Calculated properties

1. ReFe3Si4 (Im-3m): r²SCAN heat of formation -0.2 eV per atom
2. SnICl (Pnma, No. 62), carriers: electrons: HSE minimum direct CB1–CB2 splitting near the CBM (HSE06, up to 5 eV) 0.00 eV, limited electron m*_DOS (HSE06) 1.32 mₑ
3. Na7BiMg2HgTeO12 (C2, No. 5): r²SCAN lattice thermal conductivity along the a axis at 300 K from the Boltzmann transport equation with r2SCAN 1.79 W/m-K, lattice contribution to the thermal conductivity along b at 300 K (Boltzmann transport, r2SCAN meta-GGA) 1.54 W/m-K, c-axis phonon thermal conductivity κph at T = 300 K (Boltzmann transport equation, r²SCAN meta-GGA) 2.00 W/m-K, phonon mean free path at 50% cumulative lattice thermal conductivity at 300 K (BTE, r2SCAN) 21.5 nm, average LTC at 300 K excluding isotope scattering, from r2SCAN Boltzmann transport calculations 1.80 W/m-K, four-phonon contribution to the total scattering rate of heat-carrying phonons at 300 K (BTE, r2SCAN) 12.3 %
4. RhSbSe (P213, No. 198): r²SCAN computed band gap 0.9 eV
5. RhSbTe (P213, No. 198): r²SCAN modulus of rigidity (G) 73 GPa, elastic modulus (E) 180 GPa
6. SrAg2GeS4 (I-42m, No. 121): r²SCAN splitting between the lowest and next conduction bands at the conduction band minimum 2.04 eV, smallest energy separation to the next band among states near the valence band maximum 1.61 eV, minimum eigenvalue of the hole effective-mass tensor 0.39 mₑ, hole effective mass in the heaviest direction 1.06 mₑ, energy separation between the VBM and the opposite-spin valence band edge 0.00 eV, splitting between the top two valence bands at the VBM 1.77 eV
7. sodium dimolybdate (Na2Mo2O7) (C2/m, No. 12): HSE computed band gap 5.3 eV
8. (110) Zn2GeS2 surface (Imm2, No. 44): r²SCAN surface energy γ 0.7 J m-2